According to rev-vdW-DF2, atomic O adsorbed on Mo(110) precovered with 11.4 O per nm² (1.75 nm² cell) (remark: the layer rearranges into a lower form than its reference) has a minimum bond length from adsorbed-species oxygen to surface molybdenum of 1.98 angstrom.
According to HSE06, wurtzite GaN with 4.17% Sr and 4.17% Si on the cation sublattice (cell and ions relaxed to zero stress, one Ga44Sr2Si2N48 SQS cell, single ferroelectric domain) (remark: the same calculation in r2SCAN+rVV10 missed its lab check) has a piezoelectric strain constant d33 of 2.8 pm/V, a piezoelectric strain constant d31 of -1.4 pm/V, a piezoelectric strain constant d15 of -3.4 pm/V and a thin-film piezoelectric coefficient d33,f along c, substrate-clamped of 2.02 pm/V.